First-principles data

DFT (LDA) run on wz-Al₀.₇₅Sc₀.₂₅N alloyed with As at an anion fraction of 8.33%, stress-free, one quasi-random Al36Sc12N44As4 cell finished: √(C33^D/ρ) = 8.70 km s⁻¹
DFT (LDA) run on w-Zn₀.₆₇Mg₀.₃₃O:Be with Be at 16.7% of cation sites, stress-free, one quasi-random Zn24Mg16Be8O48 cell (remark: not checked against measurements) finished: √(C33^D/ρ) = 7.32 km s⁻¹
r2SCAN+rVV10 run on wurtzite AlN with Yb on 16.7% of the cation sites, stress-free, one quasi-random Al40Yb8N48 cell finished: √(C33^D/ρ) = 8.23 km s⁻¹
DFT-r2SCAN run on w-AlN:Sc with Sc at 27.1% of cation sites, stress-free, one quasi-random Al35Sc13N48 cell finished: √(C33^D/ρ) = 9.27 km s⁻¹
DFT-PBEsol run on wurtzite-structure GaN containing 4.17 at.% beryllium and 4.17 at.% tin relative to total cations, stress-free, one quasi-random Ga44Be2Sn2N48 cell (remark: not checked against measurements) finished: √(C33^D/ρ) = 7.90 km s⁻¹
DFT-r2SCAN run on wurtzite ZnO with Ti on 2.08% of the cation sites and compensating vacancies on 2.08% of the cation sites, stress-free, one quasi-random Zn46TiO48 cell (remark: not checked against measurements) finished: √(C33^D/ρ) = 6.30 km s⁻¹
r2SCAN+rVV10 run on wurtzite-structure GaN containing 2.08 at.% lithium and 4.17 at.% hafnium relative to total cations, stress-free, one quasi-random Ga45Hf2LiN48 cell (remark: not checked against measurements) finished: √(C33^D/ρ) = 7.70 km s⁻¹
DFT-r2SCAN run on w-Al₀.₆₇Sc₀.₃₃N:B with B at 16.7% of cation sites, (0001) film at -1% biaxial strain, one quasi-random Al24Sc16B8N48 cell (remark: not checked against measurements) finished: √(C33^D/ρ) = 8.68 km s⁻¹
DFT-r2SCAN run on wurtzite-structure AlN containing 16.7 at.% magnesium and 16.7 at.% hafnium relative to total cations, (0001) film at +3% biaxial strain, one quasi-random Al32Mg8Hf8N48 cell (remark: not checked against measurements) finished: √(C33^D/ρ) = 7.27 km s⁻¹
DFT (LDA) run on w-Zn₀.₆₇Mg₀.₃₃O with 2.08% Ce and 2.08% compensating vacancies on the cation sublattice, stress-free, one quasi-random Zn30Mg16CeO48 cell (remark: not checked against measurements) finished: √(C33^D/ρ) = 6.71 km s⁻¹
r2SCAN+rVV10 run on wurtzite AlN with Sc on 16.7% of the cation sites, (0001) film at -1% biaxial strain, one quasi-random Al40Sc8N48 cell (remark: not checked against measurements) finished: √(C33^D/ρ) = 10.11 km s⁻¹
DFT (LDA) run on wz-AlN with B on 8.33% of all cation sites, ordered into alternate cation layers along c, stress-free, Al44B4N48 cell finished: √(C33^D/ρ) = 11.15 km s⁻¹
DFT (LDA) run on w-GaN:In with In at 33.3% of cation sites, (0001) film at -1% biaxial strain, one quasi-random Ga32In16N48 cell (remark: not checked against measurements) finished: √(C33^D/ρ) = 7.32 km s⁻¹
DFT-PBEsol run on w-GaN:Sc with Sc at 25% of cation sites, (0001) film at -1% biaxial strain, one quasi-random Ga36Sc12N48 cell (remark: not checked against measurements) finished: √(C33^D/ρ) = 7.32 km s⁻¹
r2SCAN+rVV10 run on w-AlN:Sc with Sc at 41.7% of cation sites, (0001) film at -2% biaxial strain, one quasi-random Al28Sc20N48 cell (remark: not checked against measurements) finished: √(C33^D/ρ) = 8.75 km s⁻¹
DFT-r2SCAN run on wurtzite ZnO with Ga on 4.17% of the cation sites and compensating vacancies on 2.08% of the cation sites, stress-free, one quasi-random Zn45Ga2O48 cell (remark: not checked against measurements) finished: √(C33^D/ρ) = 6.30 km s⁻¹
DFT-HSE06 run on w-GaN:Lu with Lu at 25% of cation sites, stress-free, one quasi-random Ga36Lu12N48 cell (remark: not checked against measurements) finished: √(C33^D/ρ) = 6.20 km s⁻¹
r2SCAN+rVV10 run on w-Al₀.₆₇Sc₀.₃₃N:La with La at 8.33% of cation sites, (0001) film at +2% biaxial strain, one quasi-random Al28Sc16La4N48 cell (remark: not checked against measurements) finished: √(C33^D/ρ) = 7.95 km s⁻¹
DFT-PBEsol run on w-Al₀.₆₇Sc₀.₃₃N:In with In at 8.33% of cation sites, stress-free, one quasi-random Al28Sc16In4N48 cell finished: √(C33^D/ρ) = 7.97 km s⁻¹
DFT (LDA) run on w-Al₀.₆₇Sc₀.₃₃N with 6.25% Hf and 2.08% compensating vacancies on the cation sublattice, stress-free, one quasi-random Al28Sc16Hf3N48 cell finished: √(C33^D/ρ) = 7.64 km s⁻¹
DFT-PBEsol run on w-AlN:Y with Y at 25% of cation sites, stress-free, one quasi-random Al36Y12N48 cell finished: √(C33^D/ρ) = 8.39 km s⁻¹
DFT-r2SCAN run on wurtzite AlN with Mg on 25% of the cation sites and Ta on 12.5% of the cation sites, (0001) film at +3% biaxial strain, one quasi-random Al30Mg12Ta6N48 cell (remark: not checked against measurements) finished: √(C33^D/ρ) = 7.30 km s⁻¹
DFT (LDA) run on w-AlN:Gd with Gd at 33.3% of cation sites, (0001) film at +3% biaxial strain, one quasi-random Al32Gd16N48 cell (remark: not checked against measurements) finished: √(C33^D/ρ) = 6.75 km s⁻¹
DFT-PBEsol run on wurtzite ZnO with Mg on 33.3% of the cation sites, (0001) film at +2% biaxial strain, one quasi-random Zn32Mg16O48 cell (remark: not checked against measurements) finished: √(C33^D/ρ) = 6.23 km s⁻¹